Simulation summary

HSE06 ΔSCF on r2SCAN+rVV10 geometries predicts that an O atom (in C2HCoO2; bonded to C; one of 2 alike) of the adsorbed product of the step Si-H* + CoCp(CO)2 → Si-Co(CO)2* + CpH on hydrogen-passivated Si(100)-2×1 surface with a single H on every dimer atom (areal coverage of 0.85 per square nanometer) (remark: its lab check passed, but had no case like this; the product may have lower forms) has a core-level O 1s binding energy (from the vacuum level of the adsorbate-free surface, calibrated to one measured line) of 537.30 eV.

RPBE//rev-vdW-DF2 gives the reaction ScBr* → Sc* + Br* on Sc/Si-terminated ScSi(010) (axes c < a < b) an activation barrier from the adsorbed reactant of 0.61 eV.

RPBE//rev-vdW-DF2 predicts that CH2C* dissociation to CHC* and H* on NiSi(010) with mixed Ni/Si termination (indexed with b < a < c) has an activation barrier from the adsorbed reactant of 1.50 eV.

PBEsol ΔSCF on r2SCAN+rVV10 geometries gives a Ta atom (in C6H19N3OTa; bonded to O and 3 N, and to 2 O of the surface) of the adsorbed product of the step O-Ta(NMe2)4* + H2O → O-Ta(NMe2)3(OH)* + HNMe2 (earlier: Ta(NMe2)5 binds at O-H and loses NMe2 as HNMe2) on am-InGaZnO4 with a surface OH concentration of 6.9 per nm² (areal coverage of 0.86 per square nanometer) (remark: not checked against measurements; one small patch, and a learned potential made the glass; the surface is metastable, as it has a lower form; the product may have lower forms; less sure for a transition metal in a compound) a core-level Ta 4f7/2 binding-energy shift (relative to Ta bonded to 5 N in gaseous Ta(NMe2)5) of 0.67 eV.

r2SCAN+rVV10//rev-vdW-DF2 predicts that atomic Ir adsorbed on Al/Ir-terminated IrAl(110) precovered with 5.9 Al(CH3) per nm² (surface cell area 1.02 nm²) (remark: the same calculation in rev-vdW-DF2 missed its lab check on clean surfaces) has a formation energy (against Ir(s)) of -0.11 eV and a change in adsorption energy from the clean surface (positive if weaker) of -1.93 eV.

transition-state theory with Eckart tunneling on PW6B95-D3(BJ)//ωB97X-D3(BJ) gives the gas-phase abstraction pathway from RhH(CO)4 + NH2 to Rh(CO)4 + NH3 (remark: not checked against measurements; overstated, as the saddle lies below the reactants) a log10 of the rate constant in cm³ molecule⁻¹ s⁻¹ (100 °C, high-pressure limit) of -12.1, a log10 of the rate constant in cm³ molecule⁻¹ s⁻¹ (200 °C, high-pressure limit) of -12.2, a log10 of the rate constant in cm³ molecule⁻¹ s⁻¹ (300 °C, high-pressure limit) of -12.2 and a log10 of the rate constant in cm³ molecule⁻¹ s⁻¹ (400 °C, high-pressure limit) of -12.2.

HSE06 gives a rhodium dopant on a silicon site (Rh_Si) in β-Si3N4 (charge 0, spin 1/2, about Cs symmetry, nucleus: Si with 4 N at 1.71 to 1.72 Å, 3.11 Å from the atom with the most spin) (remark: the isotropic part lacks core polarization) a principal ²⁹Si hyperfine value (smallest in size) of -8.11 MHz, a principal ²⁹Si hyperfine value (middle in size) of -8.39 MHz and a principal ²⁹Si hyperfine value (largest in size) of -13.5 MHz.

transition-state theory on RPBE//r2SCAN+rVV10 predicts that the reaction GeCl3* + H* → GeCl2* + HCl(g) (elimination from an adsorbed fragment; the group's Cl leaves with the other site's H) at neighbouring atoms of two dimers in one row (Ge-GeCl3 and Ge-H) on otherwise H-covered Ge(001)-2×1 (2.56 nm² cell) (remark: not checked against measurements; its electronic state is in doubt; the products lie above the transition state) has a log10 of the rate constant of crossing the barrier in s⁻¹ (300 °C) of -0.8, a log10 of the rate constant of crossing the barrier in s⁻¹ (400 °C) of 1.5 and a log10 of the rate constant of crossing the barrier in s⁻¹ (500 °C) of 3.1.

PBEsol ΔSCF on r2SCAN+rVV10 geometries predicts that an O atom (bonded to H and C, and to Cu of the surface; donating an H bond to O) of intact adsorbed iPrOH on bare, unpassivated (111) Cu2O (areal coverage of 0.81 per square nanometer) (remark: its lab check passed, but had no case like this; another termination may be more stable; the surface is metastable, as it has a lower form; includes a rearrangement of the slab) has a core-level O 1s binding energy (from the vacuum level of the adsorbate-free surface, calibrated to one measured line) of 538.61 eV and a core-level O 1s binding-energy shift (relative to the substrate's own line) of 2.60 eV.

RPBE on rescaled r2SCAN geometries gives a freestanding [110]-oriented nanowire, 0.45 nm in diameter, of intermetallic OsAl in No. 221 (5 atoms per unit cell, composition Al3Os2, T = 300 K, transport along the wire axis) (remark: not checked against measurements; partly reconstructed from the ideal cut) a ballistic conductance (Fermi level shifted by -0.2 eV) of 1.99 G₀, a ballistic conductance (Fermi level shifted by -0.1 eV) of 2.16 G₀, a ballistic conductance (Fermi level shifted by +0.1 eV) of 2.50 G₀ and a ballistic conductance (Fermi level shifted by +0.2 eV) of 2.45 G₀.

r2SCAN gives an ordered alloy with Te on 1 of 16 W sites in W in Im-3m (neutral W15Te cell of symmetry Pm-3m, in tension along [100], other stresses relaxed) a distance between the W-W neighbours that the load stretches most (at 0% tensile strain) of 3.222 Å, a distance between the W-W neighbours that the load stretches most (at 1% tensile strain) of 3.258 Å, a distance between the W-W neighbours that the load stretches most (at 2.5% tensile strain) of 3.311 Å, a distance between the W-W neighbours that the load stretches most (at 5% tensile strain) of 3.401 Å, a distance between the W-W neighbours that the load stretches most (at 7.5% tensile strain) of 3.492 Å and a distance between the W-W neighbours that the load stretches most (at 10% tensile strain) of 3.587 Å.

RPBE on r2SCAN+rVV10 geometries gives a short-circuited Pt(111)/wurtzite Al0.67Sc0.33N(0001)/Pt(111) capacitor (t = 8 cation planes, chain-ordered alloy with zigzag chains of the less abundant cation, fcc Pt lattice-matched to the film by strain, abrupt single-domain model, 1 ML Ti replacing the outermost electrode plane at the top interface, P away from the top interface) (remark: not checked against measurements; an electrode reconstructed) a shift of the top interface's electron barrier from the unmodified interface's of -1.17 eV.

PBEsol on r2SCAN geometries predicts that vacancy-mediated osmium diffusion in intermetallic CuAl2 in No. 140 (Al-site species + V_Al pair, chemical-potential range cut off by elemental precipitation or spontaneous vacancies, stability against other compounds not imposed) (remark: the same calculation in r2SCAN missed its lab check; diffusion in real samples may be far faster) has an activation energy of diffusion with equilibrium vacancies (Cu-rich) of 2.13 eV and an activation energy of diffusion with equilibrium vacancies (Al-rich) of 2.40 eV.

HSE06-D3(BJ)//r2SCAN+rVV10 with a ωB97M-V cluster correction gives the etch step (*O)Si(OH)3 + H2O(g) + H2O(g) → *OH + H2O(g) + Si(OH)4(g) (H2O breaking the last Si-O back bond, with a second H2O as the proton's relay; once the site has reacted with 2 H2O) on α-quartz SiO2(10-10) with 7.6 vicinal silanols per nm² (1.31 nm² surface cell) (remark: not checked against measurements; other bonds change too) a reaction energy (from the separated reactants to the separated products) of 0.98 eV and a reaction energy (from the separated reactants to the adsorbed products, before desorption) of -0.76 eV.

rev-vdW-DF2 predicts that HI coadsorbed with acac on Mo(110) (acac preadsorbed at 2.3 nm⁻²) (1.75 nm² cell, acac: acetylacetonate) (remark: the layer has a lower arrangement that the search missed) has a net Bader charge on the adsorbate of -0.08 e, a work function change on adsorption of -0.02 eV and a highest harmonic wavenumber of the adsorbate of 1644 cm-1.

HSE06 gives a vacancy–strontium defect pair (V_O–Sr_Hf) in monoclinic HfO2 in No. 14 (O sublattice position coordinated by 3 Hf atoms, mean separation 2.08 Å, total spin magnetization 0 μB (charge state 0), 1 μB (charge state -1)) a transition level above valence band (0/-1) of 4.37 eV and a transition level below conduction band (0/-1) of 1.35 eV.

rev-vdW-DF2 gives adsorbed CH3OH on Ir(111) with preadsorbed CO at 7.8 per nm² (surface cell area 1.03 nm²) (remark: this method missed its lab check on clean surfaces; the layer rearranges into a higher form than its reference, and a lower one may exist) an adsorption energy (negative if bound) of -0.41 eV and a change in adsorption energy from the clean surface (positive if weaker) of 0.30 eV.

HSE06 ΔSCF on r2SCAN+rVV10 geometries gives a surface N atom (bonded to 3 Ga, and to Si of the adsorbate; 0.1 Å above the adsorbate-free surface's top heavy atom) beside reacted SiH2I2 (split into H2ISi (on Ga and N) and I (on Ga)) on bare, unpassivated (10-10) GaN (areal coverage of 1.01 per square nanometer) (remark: its lab check passed, but had no case like this; other products may be lower) a core-level N 1s binding energy (from the vacuum level of the adsorbate-free surface, calibrated to one measured line) of 402.64 eV and a core-level N 1s binding-energy shift (relative to the substrate's own line) of 0.85 eV.

ωB97M-V//ωB97X-D3(BJ) predicts that the gas-phase dissociative electron attachment e⁻ + Sb(SiMe3)Cl2 → Sb(SiMe3)Cl + Cl⁻ (remark: not checked against measurements) has a thermochemical threshold energy at 0 K of -0.24 eV.

r2SCAN+rVV10 on rev-vdW-DF2 geometries gives an ordered monolayer of the phosphonic acid C6H2F5O3P (R-PO(OH)2 → RPO3H* + H*, R = pentafluorophenyl, H* on a surface anion) on clean α-Al2O3(0001) surface (surface density 2.56 molecules per nm², 1 in each cell) (remark: this kind of calculation missed its lab check; such changes were mostly too negative; protons moved, so the layer isn't quite the equation's product; includes a rearrangement of the surface) a change in work function on coating (the step in the vacuum level, with no band bending) of 1.22 eV.

r2SCAN predicts that a Zn atom (bonded to 4 O; 3.03 Å from the defect) at interstitial H (charge +1; as a hydroxyl; nearest metals Zn at 2.5 Å, Zn at 2.5 Å, Zn at 2.6 Å, Zn at 2.8 Å and Zn at 2.9 Å) in amorphous Ga-Zn oxide (Ga:Zn = 1:5) (remark: such values missed their lab check; a learned potential made the glass; includes a lasting rearrangement of the glass) has a quadrupole coupling C_Q of ⁶⁷Zn of 27.2 MHz and a field-gradient asymmetry η of 0.37.

r2SCAN gives the helium interstitial (He_i) in HfSiO4 in No. 141 (in the lowest-lying minimum on its diffusion path) (remark: not checked against measurements) a relaxation volume (charge 0) of 2.4 Å³.

HSE06 on r2SCAN geometries predicts that a hydroxyl's O at interstitial H (charge -1; with two electrons trapped on metals) in amorphous oxide with a metal composition of In:Ga:Zn = 2:1:1 (remark: such values missed their lab check; a learned potential made the glass; most sites may ionize in a larger cell; some sites aren't minima in HSE06; most sites include a lasting rearrangement of the glass; most sites are probably less stable than at charge +1) has a size of the quadrupole coupling C_Q of ¹⁷O (mean over the 4 sites where it's bonded to 1 In, 1 Ga and 1 Zn) of 5.63 MHz and a size of the quadrupole coupling C_Q of ¹⁷O (mean over the 4 sites where it's bonded to 1 In and 2 Zn) of 4.58 MHz.

LAK on r2SCAN geometries predicts that an In atom (bonded to 5 O; to 6 O without the defect; 2.39 Å from the defect) at an O vacancy (charge +2; the missing O was bonded to 3 In and 1 Ga; nearest metals In at 2.4 Å, Ga at 2.5 Å, In at 2.5 Å, In at 2.6 Å and Ga at 3.3 Å) in amorphous indium gallium oxide with an atomic In:Ga ratio of 2:1 (remark: such values missed their lab check, which had only other elements; a learned potential made the glass; includes a lasting rearrangement of the glass) has a quadrupole coupling C_Q of ¹¹⁵In of 355 MHz.

r2SCAN+rVV10 predicts that an unsupported 8-cation-layer Hf0.5Zr0.5O2 (100) slab cleaved from the tetragonal P42/nmc phase (layered order with alternate Hf and Zr planes, 3.6 × 3.6 × 5.2 Å reference cell for indices, 1×2 in-plane repeat, no surface passivation) (remark: not checked against measurements; it may have no barrier to the lower form; only metastable) has a spacing between cation layers 7 and 8 (counted from the face with the higher vacuum level) of 1.367 Å.

ωB97X-D3(BJ) predicts that gaseous NiH(iPr-amd) (name: (N,N'-diisopropylacetamidinato)hydridonickel) has a zero-point energy of 6.835 eV.

ωB97X-D3(BJ) predicts that the transition state of the gas-phase ligand metathesis of SiCl(CH3)3 with GeH4 yielding SiHCl(CH3)2 and GeH3CH3 (singlet-state reaction) has a magnitude of the imaginary frequency of 419 cm-1, a Si-Ge distance (additional bond between the two reactants) of 2.71 Å, a Si-Ge Mayer bond order (additional bond between the two reactants) of 0.29 and a total Hirshfeld charge on the first reactant's atoms of -0.06 e.

r2SCAN predicts that an O vacancy holding one H (charge 0; with one electron trapped on metals) in amorphous Ga-Zn oxide (Ga:Zn = 2:1) (remark: not checked against measurements; a learned potential made the glass; such forms are almost never the stable ones; some sites may ionize in a larger cell; some sites aren't minima in HSE06) has a standard deviation of the whole ESR pattern from In, Ga and H hyperfine splittings (mean over 26 sites) of 102.2 mT, a standard deviation of the whole ESR pattern from In, Ga and H hyperfine splittings (lowest of 26 sites) of 42.4 mT, a standard deviation of the whole ESR pattern from In, Ga and H hyperfine splittings (highest of 26 sites) of 162.3 mT and a scatter (1σ) of the standard deviation of the whole ESR pattern from In, Ga and H hyperfine splittings (over 26 sites) of 33.3 mT.

r2SCAN predicts that an O atom (bonded to 5 Zn at 2.05 to 2.36 Å) in amorphous indium zinc oxide with an atomic In:Zn ratio of 1:2 (sample 3, generated by quenching, no defect introduced) (remark: such values missed their lab check; a learned potential made the glass) has a quadrupole coupling C_Q of ¹⁷O of -2.75 MHz and a field-gradient asymmetry η of 0.89.

r2SCAN+rVV10 gives a shorted capacitor of tetragonal (P4mm) PbTiO3 (001) between Au(001) electrodes (17 cation planes thick, ending in PbO, fcc Au strained to fit the film, abrupt single-domain model) (remark: not checked against measurements; the electrode is strained by up to 5.7%) an out-of-plane zero-field polarization of the structure in the film's middle of 68.2 μC/cm², an electric displacement field in the film's middle of 66.1 μC/cm² and an out-of-plane strain in the film's middle (relative to the bulk at the same in-plane lattice) of -2.8 %.

r2SCAN gives vacancy-mediated lanthanum diffusion in molybdenum nitride MoN in No. 62 (substituting for Mo, with an Mo vacancy partner, cell setting b < c < a) (remark: a structure wasn't relaxed in its final electronic state) a Bader charge of La (in the lowest state) of 1.70 e, a magnetic moment of La (in the lowest state) of 0 μB, a relaxation volume (in the lowest state) of 8.3 Å³, a shortest La-N distance (in the lowest state) of 2.25 Å and a shortest La-Mo distance (in the lowest state) of 2.79 Å.

r2SCAN+rVV10 with HSE06 band edges gives the aluminum interstitial (Al_i) in ordered Mg0.5Zn0.5Se in No. 115 (alloy with ordered site occupancies) (remark: a lower state may be missing) a highest stable charge of 3 e and a lowest stable charge of -1 e.